amorphous InGaZnO4 with 6.9 OH per nm², C atom (in C8H20N2OTa; bonded to N and 3 C) of the adsorbed product of the step O-Ta(NtBu)(NEt2)2* + H2O → O-Ta(NtBu)(NEt2)(OH)* + HNEt2 (earlier: Ta(NtBu)(NEt2)3 binds at O-H and loses NEt2 as HNEt2), coverage 0.86 per nm² by r²SCAN+rVV10 (remark: one small patch, and a learned potential made the glass; the surface is metastable, as it has a lower form; the product may have lower forms) -> C-N bond distance 1.43 Å, d(C–C) 1.53 Å, Δz above the uppermost heavy atom of the adsorbate-free surface 1.8 Å